Simulation summary

Task: estimate the r2SCAN+rVV10 result for an isolated (0001)-oriented La2O3 film with 6 cation layers, taken from the hexagonal P-3m1 structure (indexed on a 3.9 × 3.9 × 6.1 Å cell, 2×2 cell, bare, doped with 1 Hf for La and 1 N for O per 53 Å² cell, dopants in the outermost cation layer) (remark: not checked against measurements; includes a lasting rearrangement of the host).
Answer: mean Hf ECoN 4.0, average nearest-neighbor bond length of Hf 1.966 Å, ⟨q_Bader⟩ of Hf 2.31 e, average number of cations bonded to N 4, average nearest-neighbor bond length of N 2.390 Å and ⟨q_Bader⟩ of N -1.74 e